Q: What does r²SCAN give for cubic intermetallic Y₂FeGa₆ (#225)?
A: The magnetisation μ0M is 0.16 T and the degree of spin polarisation at the Fermi energy is -26 %.

Q: What does r2SCAN+U+rVV10 give for trigonal rubidium nickel rhodium chloride RbNiRhCl₆ (#149)?
A: The magnetisation μ0M is 0.097 T.

Q: What does r²SCAN give for tetragonal intermetallic Fe₂TiSn (#123)?
A: The magnetisation μ0M is 0.80 T and the degree of spin polarisation at the Fermi energy is -2 %.

Task: estimate the r²SCAN result for K2Pu3O6 (C2/m).
Answer: magnetisation μ0M 0.79 T and degree of spin polarisation at the Fermi energy 100 %

Task: estimate the r²SCAN result for Sr3Co4Sn4 (I-43m).
Answer: magnetisation μ0M 0.15 T and degree of spin polarisation at the Fermi energy -52 %

Q: What does r2SCAN+rVV10 give for orthorhombic cesium cadmium neptunium selenide CsCdNpSe₃ (#63)?
A: The magnetisation μ0M is 0.24 T.

Q: What does r²SCAN give for monoclinic intermetallic La₈CoNi₂Rh (#10)?
A: The magnetisation μ0M is 0.013 T and the degree of spin polarisation at the Fermi energy is 12 %.

Q: What does r2SCAN+rVV10 give for triclinic sodium plutonium tin chloride NaPuSn₂Cl₈ (#2)?
A: The magnetisation μ0M is 0.17 T.

Q: What does r2SCAN+U give for rhombohedral uranium plutonium oxide UPu₆O₁₂ (#148)?
A: The magnetisation μ0M is 1.20 T and the degree of spin polarisation at the Fermi energy is 100 %.

Task: estimate the r2SCAN+U+rVV10 result for orthorhombic silver molybdenum chloride Ag₃MoCl₈ (#21).
Answer: magnetisation μ0M 0.069 T and degree of spin polarisation at the Fermi energy 41 %

Task: estimate the r²SCAN result for Eu3BeO5 (Pnma).
Answer: magnetisation μ0M 2.02 T and degree of spin polarisation at the Fermi energy 100 %

Task: estimate the r²SCAN result for MnCo2Pt9 (P4/mmm).
Answer: magnetisation μ0M 0.72 T and degree of spin polarisation at the Fermi energy 6 %